Computed values

MFM capacitor at 0 V (ferroelectric: Pca21 Hf0.5Zr0.5O2 (111), both electrodes: Rh (111)), 6 cation planes thick, ordered alloy, fcc Rh strained to fit the film, abrupt single-domain model, polarization counted from cubic fluorite, with 1/2 F added for each outermost cation at its top interface, polarized toward the top interface
functional: r²SCAN+rVV10
remark: not checked against measurements; rough, as the potential in the film isn't linear; the film became distorted at an interface
electric displacement field at the center of the film: 40.6 μC cm⁻²